ωB97M(2) with measured sublimation enthalpies gives the reaction Ir(acac)3(g) + 9/2 CH3OH(g) → Ir(s) + 6 CH3CHO(g) + 3/2 C2H4(g) + 9/2 HCHO(g) (acac: acetylacetonate) (remark: the same calculation in ωB97M-V missed its lab check) a ΔrH(298 K) of 6.45 eV.
CCSD(T) with measured sublimation enthalpies and rev-vdW-DF2's formation energy of the solid gives the reaction Ti(N(CH3)2)2Cl2(g) + 11/3 Al(CH3)3(g) + 9/2 H2(g) → Al3Ti(s) + 2/3 AlCl3(g) + 2 CH3NCH2(g) + 11 CH4(g) a ΔrH(298 K) of -4.49 eV.
ωB97M-V with measured sublimation enthalpies predicts that the reaction Ru(PhEt)(chd)(g) → Ru(s) + PhEt(g) + C6H6(g) + H2(g) (PhEt: ethylbenzene, chd: 1,3-cyclohexadiene) (remark: this method missed its lab check) has a ΔrH(298 K) of -1.36 eV.
ωB97M(2) with measured sublimation enthalpies gives the reaction Rh(C2H4)2Cp(g) + 49/2 O3(g) → Rh(s) + 9 CO2(g) + 49/2 O2(g) + 13/2 H2O(g) (remark: the same calculation in ωB97M-V missed its lab check) a ΔrH(298 K) of -99.51 eV.
ωB97M(2) with measured sublimation enthalpies gives the reaction W((CH3)3CN)2(N(CH3)2)2(g) + H2(g) → W(s) + 2 CH3C(CH2)CH3(g) + 2 CH3NCH2(g) + 2 NH3(g) (remark: the same calculation in ωB97M-V missed its lab check) a ΔrH(298 K) of 2.78 eV.
ωB97M-V with measured sublimation enthalpies predicts that the reaction Mo(PhEt)2(g) + 22/3 (CH3)2NNH2(g) → Mo(s) + 22/3 CH3NCH2(g) + 22/3 HCN(g) + 26/3 CH4(g) (PhEt: ethylbenzene) (remark: this method missed its lab check) has a ΔrH(298 K) of 1.67 eV.
CCSD(T) with measured sublimation enthalpies and rev-vdW-DF2's formation energy of the solid gives the reaction Mo(C6H6)2(g) + Si2Cl6(g) + 3 H2(g) → MoSi2(s) + 2 C6H6(g) + 6 HCl(g) a ΔrH(298 K) of 0.98 eV.
CCSD(T) with measured sublimation enthalpies and rev-vdW-DF2's formation energy of the solid gives the reaction Ni(Me-amd)2(g) + 2 SiH3N(CH3)2(g) → NiSi2(s) + 2 HMe-amd(g) + 2 CH3NCH2(g) + 3 H2(g) (HMe-amd: N,N'-dimethylacetamidine, Me-amd: N,N'-dimethylacetamidinate) a ΔrH(298 K) of 0.27 eV.